Calculated properties

1. SiH2Cl2(ads) → SiHCl2(ads) + H(ads) on Si-terminated Mo3Si(110), PF3-precovered at 3.7 nm⁻², surface cell area 1.35 nm²: harmonic transition-state theory on rev-vdW-DF2 (remark: this method missed its lab check on clean surfaces' barriers; the layer rearranges into a higher form than its reference, and a lower one may exist) log10(k_rev/s⁻¹) at 300 °C, per site at unit coverages 9.2, log10 of the reactive sticking coefficient at 300 °C, neglecting site blocking by the layer 0.0
2. bond cleavage in H2O* to yield OH* and H* on Mo(110) with an acetylacetonate adlayer of 2.3 ligands nm⁻², 1.75 nm² cell, acac: acetylacetonate: harmonic transition-state theory on r2SCAN+rVV10//rev-vdW-DF2 (remark: the same calculation in rev-vdW-DF2 missed its lab check on clean surfaces' barriers; the layer rearranges into a lower form than its reference; the layer has a lower arrangement that the search missed; the barrier may be too high, as the path starts above the reactants' lowest state) log10(k_rev/s⁻¹) at 300 °C, per site at unit coverages -2.7